Computed values

Measurements on NbN (phase not stated) find a work function of 3.92 eV.
Task: estimate the DFT-r2SCAN result for the anti-NiAs-type niobium nitride(11-20) surface (t<sub>film</sub> = 8.9 Å).
Answer: vacuum work function 3.84 eV

Q: What does PBEsol+D3(BJ) give for the tetragonal LiCu<sub>3</sub>(100) surface (#139) (t<sub>film</sub> = 7.3 Å)?
A: The vacuum work function is 3.89 eV.

Q: What does DFT (LDA) give for the cubic triiron silicide(110) surface (#225) (t<sub>film</sub> = 9.9 Å)?
A: The vacuum work function is 5.09 eV.

Q: What does DFT-PBEsol give for the (010) surface of LiTaO3 (Cmcm) (11.3 Å film)?
A: The vacuum work function is 5.35 eV.